{"formula": "bare TiN(100) surface relative to an amorphous Si3N4 surface with NH2 and NH densities of 4.3 and 4.3 nm⁻²", "case": "initial uptake of TiBr4 with no inhibitor, precursor at 10 Pa", "xc": "transition-state theory on rev-vdW-DF2//r²SCAN+rVV10 (no better than guessing on published processes)", "remark": "this method missed its lab check on sticking probabilities; first steps on ideal surfaces, not a film's selectivity; one patch of a glass that a learned potential made; the slab has a lower form; this approach missed its lab check on selectivity; uptake on TiN(100) may be too high", "lg of the uptake rate on TiN(100) relative to that on Si3N4, at 250 °C": 0.7, "lg of the uptake rate on TiN(100) relative to that on Si3N4, at 400 °C": 1.5, "lg of the uptake rate on TiN(100) relative to that on Si3N4, at 550 °C": 2.0}